* ZrN in P6₃/mmc, hexagonal, -3% equibiaxial strain in (0001): DFT (r2SCAN) (remark: doubtful) ⟨v_F⟩ 4.954 10⁵ m/s
* tetragonal SnF₂: DFT (PBEsol) length of lattice vector a 5.051 angstrom, lattice parameter c 8.182 angstrom, density 4.987 g/cm3, average nearest-neighbor distance ⟨d_NN⟩ 2.127 angstrom, d_min(Sn–first shell) 2.127 angstrom, longest Sn–neighbour distance in the first coordination sphere 2.324 angstrom [measured: SnF2 (monoclinic, C2/c): density 4.85 g/cm³]
* Lu₂Ge₂O₅ in P-3m1, trigonal: DFT (r2SCAN) volume per atom 14.4 Å3/atom
* CuGaSi in P4/nmm, tetragonal: revPBE (remark: doubtful: it includes the strain energy of another functional's geometry) energy relative to the ordered F-43m structure -27.42 meV per atom
* ordered AlSb₀.₂₅As₀.₇₅ in Amm2, orthorhombic: GFN1-xTB (tight binding) min. optical phonon freq. at Γ (imag. as negative) -37.68 cm^-1
* cubic BaTiO₃: HSEsol calculated minimum direct band gap 3.174 eV [measured: band gap 3.41 eV (thermal gap from high-temperature equilibrium conductivity (above 600 C), conductivity minimum vs PO2)]
* Mg2SiO4 in Pbam, at 7.5 GPa: DFT (LDA) (remark: doubtful: it includes the strain energy of another functional's geometry) ΔH relative to Pnma 6.310 meV per atom
* Pb₃HfSn₂O₉ in Cmmm, orthorhombic: DFT (PBEsol) (remark: doubtful) electron effective mass 0.30 m0
* HfSeTe in P3m1, trigonal: PET-OMAD-S (machine-learned potential) (remark: doubtful: it includes the strain energy of another functional's geometry) formation energy from the elements -1.07 eV per atom
* PdNi₃Ag₂Sn₂ in Pm, monoclinic, +1.5% equibiaxial strain in (010): DFT (PBE) calculated energy gap 0.00 eV
* cubic perovskite RbPbI₃: DFT (PBEsol) (remark: without LO-TO splitting) ω_max(Γ) 89 cm^-1
* B₃PSb₂ in P3m1, trigonal, +2% equibiaxial strain in (0001): DFT (LDA) calculated energy gap 0.63 eV
* InGaAlP₃ in P3m1, trigonal, +3% equibiaxial strain in (0001): DFT (r2SCAN) calculated minimum direct band gap 1.215 eV
* Ag2BaSnS4 in C2/m: PET-OMat-S (machine-learned potential) min. optical phonon freq. at Γ (imag. as negative) 40.97 cm^-1
* ordered Ta₀.₅Nb₀.₅Se₄ in P422, tetragonal: PET-MAD-S 1.6 (machine-learned potential) bulk modulus 44 GPa
* NiCu₉ in P-6m2, hexagonal: DFT (r2SCAN) formation energy from the elements 0.01 eV per atom